First-principles data

| Formula | Symmetry | System | Method | Trap level Et − Ev (+1/-1) [eV] | Trap depth Ec − Et (+1/-1) [eV] |
|---|---|---|---|---|---|
| Zn3TeSe2 | Cc | F_Se, 4a site at (0.39, 0.25, 0.63) | r2SCAN+rVV10 with HSE06 band edges | 1.51 | 0.76 |